DFT results

Formula  Space group  System  Functional  Remark  Result
MgAgInSe3  Cm  (010) surface, 8.5 Å film  HSE12s  -  calculated minimum direct energy gap 2.469 eV
InAl<sub>2</sub>As<sub>2</sub>Sb  No. 156  zinc replacing indium (next to 1 As and 3 Sb), site fraction 1/8  HSE06 hybrid DFT  -  calculated HOMO-LUMO energy gap ΔE<sub>HL</sub> 0.000 eV
CoAl  P3m1  (11-20) surface, 8.0 Å film  r2SCAN meta-GGA  -  net magnetization 0.7 Bohr magnetons per atom
KNaSn<sub>2</sub>Cl<sub>6</sub>  No. 146  neutral interstitial tin, 30-site supercell  r2SCAN meta-GGA  -  calculated maximum gap around the Fermi energy 1.736 eV; calculated HOMO-LUMO energy gap ΔE<sub>HL</sub> 1.736 eV
Fe<sub>2</sub>Pd<sub>3</sub>Ni(100)  No. 12  11.8 Å thick film  HSE06 hybrid DFT  -  work function Φ 4.3 eV
Ta<sub>2</sub>WGe<sub>6</sub>(001)  No. 21  20.1 Å thick film  r2SCAN+SOC  doubtful: it includes the strain energy of another functional's geometry  surface energy 1.6 J m-2
Ba<sub>2</sub>PN<sub>3</sub>  No. 63  -  TASK  -  electron effective mass m* 0.51 mₑ
CuSbTe  Pnma  Fe substituting for Cu, 1 in 8  HSE06 hybrid DFT  -  ΔE<sub>sub</sub> 0.5 eV
Mo2AsP2  Cm  -  DFT (PBEsol)  -  atomic volume 16 Å3/atom
W<sub>3</sub>MoS<sub>5</sub>Te<sub>3</sub>  No. 156  niobium replacing tungsten (site 1 of 3), site fraction 1/9  LAK  doubtful: it includes the strain energy of another functional's geometry  ΔE<sub>sub</sub> -1.0 eV
WSSe  No. 187  iron replacing tungsten (next to 6 S), site fraction 1/8  DFT-LDA  -  total spin magnetic moment of the cell 2 Bohr magnetons; highest spin magnetic moment among all atomic sites 1.736 Bohr magnetons
W<sub>2</sub>Cr<sub>2</sub>CN<sub>3</sub>  No. 187  silicon replacing carbon, site fraction 1/4  r2SCAN+SOC  -  N(E) within ~0.4 eV of E<sub>F</sub> 0.532 states/eV per atom
Ti<sub>4</sub>NiGaN<sub>2</sub>  No. 187  -  PET-OMat-S (machine-learned potential)  -  C44 76.99 GPa; Voigt-Reuss-Hill Poisson ratio ν<sub>VRH</sub> 0.280; longitudinal wave speed c<sub>L</sub> in a polycrystal 6.876 km/s; shear sound speed (polycrystalline) 3.804 km/s; Debye temperature Θ<sub>D</sub> from the average sound velocity 543.3 K
In<sub>2</sub>GaSe<sub>2</sub>S  No. 156  neutral vacant selenium site (site 3 of 4), 36-site supercell  rVV10  -  calculated maximum gap around the Fermi energy 0.461 eV; calculated HOMO-LUMO energy gap ΔE<sub>HL</sub> 0.461 eV
PdPtCuAl  Fmmm  -  DFT (PBEsol)  -  N(E) within ~0.4 eV of E<sub>F</sub> 0.256 states/eV per atom; Hill shear modulus 73.36 GPa; Hill-averaged Young's modulus 196.2 GPa; Γ-point frequency of the computational cell's topmost phonon branch 345.8 cm^-1; E<sub>mix</sub> (ref. Pt<sub>2</sub>CuAl and Pd<sub>2</sub>CuAl, both Pmmm) -12.77 meV per atom; Voigt-Reuss-Hill Poisson ratio ν<sub>VRH</sub> 0.337
Fe<sub>2</sub>Ir  No. 12  -  r2SCAN meta-GGA  -  atomic volume 13 Å3/atom
Tl<sub>2</sub>ZrBr<sub>6</sub>  No. 148  niobium replacing zirconium, site fraction 1/4  rVV10  -  total spin magnetic moment of the cell 1 Bohr magnetons; highest spin magnetic moment among all atomic sites 0.740 Bohr magnetons
RbO<sub>2</sub>F<sub>2</sub>  No. 12  -  optB86b-vdW  -  N(E) within ~0.2 eV of E<sub>F</sub> 0.863 states/eV per atom
Ba<sub>4</sub>Pd<sub>3</sub>  No. 220  gold replacing palladium, site fraction 1/12  optPBE-vdW  -  N(E) within ~0.4 eV of E<sub>F</sub> 0.579 states/eV per atom
Bi2Te3-type In2Te3  R-3m  P substituting for In, 1 in 14  rVV10  doubtful: it relaxed to a cell whose proportions differ from the given one's by over 8%  N(E) within ~0.4 eV of E<sub>F</sub> 0.382 states/eV per atom
InMnF<sub>3</sub>(100)  No. 40  8.1 Å thick film  HSE06 hybrid DFT  not the ground state  surface energy 0.2 J m-2
NaGaSe<sub>2</sub>  No. 122  -  GW (G0W0 from PBEsol)  -  calculated band-gap energy 3.0 eV
Sr<sub>4</sub>Mg<sub>2</sub>In<sub>6</sub>Al<sub>7</sub>Cd  No. 38  pair arrangement: intermediate  r2SCAN meta-GGA  -  d<sub>min</sub>(Cd–Cd) 4.606 Å
Sr<sub>2</sub>NiCu<sub>3</sub>Si<sub>2</sub>  No. 156  -  MACE-MPA-0 (machine-learned potential)  -  wavenumber of the lowest-lying optical phonon at the Brillouin zone centre (negative if imaginary) 46.07 cm^-1